Calculated properties

Compound & Symmetry & System & Theory & Result \\
\hline
ordered Si0.5Ge0.5 & Cm, monoclinic & neutral vacancy on the germanium sublattice (site 2 of 5), supercell of 30 atoms & PBEsol & average displacement of first-nearest-neighbor atoms away from the defect site -0.605 angstrom; displacement d_max of the most displaced host atom 2.253 angstrom \\
Cr2Nb2CN & P4mm, tetragonal & - & r2SCAN & D(E) averaged from about 0.4 eV below to about 0.4 eV above EF 0.421 states/eV per atom \\